Simulation summary

According to r2SCAN, MgLa14Bi [P4/mmm] has a lattice parameter along the a axis of 7.242 Å and a length of lattice vector c of 10.69 Å.
At the SevenNet-l3i5 (machine-learned potential) level, a neutral O vacancy in PdZrBa2O6 [#225] (40-atom simulation cell, with respect to the elemental phases) shows an energy of formation of 2.24 eV.
According to TM, the (010) YLuO4 surface [#8] (thickness t = 7.3 Å) (remark: doubtful: the run may have ended in a false, metastable or unconverged electronic or spin state) has an E_vac − E_CBM of 2.49 eV.
According to HSE06, the (100) Sr5SSe4 surface [#139] (thickness t = 8.7 Å) has an IP of 4.67 eV.
According to r2SCAN, a neutral Ti-on-Zr antisite (site 1 of 3) in Zr5TiN6 [P-3m1] (36-atom cell, from the pure elements) has an energy of formation of 0.29 eV.
According to PBEsol, Fe2P2O7 [#14] has a magnetic moment per atom of 0.73 μB/atom.
According to PET-OMAD-S (machine-learned potential), AlGa2Ta8GeC4 [#44] has an incompressibility of 187 GPa.
According to r2SCAN+D3(BJ)-ATM, GaIn3Se4 [#160] has a calculated maximum bandgap in the neighbourhood of the Fermi energy of 0.791 eV and a calculated gap between the highest occupied and lowest unoccupied levels of 0.791 eV.
According to MACE-MPA-0+D3(BJ) (machine-learned potential), Hg3CdS2Te2 [#160] has a Hill shear modulus of 11.41 GPa, a Young's modulus (Voigt–Reuss–Hill average) of 31.46 GPa, a single-crystal elastic constant C11 of 64.27 GPa, a single-crystal elastic constant C12 of 35.18 GPa, a single-crystal elastic constant C13 of 29.90 GPa and a single-crystal elastic constant C33 of 70.48 GPa.
At the r2SCAN+SOC level, the (100) Ruddlesden-Popper TiSr2O4 surface (thickness t = 7.7 Å) shows a calculated lowest direct band-gap energy E_dir of 3.050 eV.
According to r2SCAN, the (110) BiNiLa surface [#216] (thickness t = 7.0 Å) has an E_vac − E_CBM of 3.46 eV.
According to MACE-MPA-0 (machine-learned potential), NbGaSr2O6 [#87] has a lowest ω_opt(Γ) (< 0 if imaginary) of -35.40 cm⁻¹.